{"formula": "monoclinic Yb2Te4O11", "sg": "#15", "xc": "HSE06 hybrid DFT", "calculated least direct gap [eV]": 3.89}
{"formula": "monoclinic K2CrU2Se6", "sg": "#12", "xc": "HSE06 hybrid DFT", "calculated least direct gap [eV]": 0.56}
{"formula": "orthorhombic Na2ZnPo2", "sg": "#72", "xc": "r²SCAN+rVV10", "calculated least direct gap [eV]": 1.44, "calculated band gap with spin-orbit coupling [eV]": 0.73}
{"formula": "monoclinic Na2TbDyTe4", "sg": "#10", "xc": "HSE06 hybrid DFT", "remark": "4f levels left out", "calculated least direct gap [eV]": 1.75, "calculated band gap with spin-orbit coupling [eV]": 1.45, "calculated least direct gap with spin-orbit coupling [eV]": 1.45}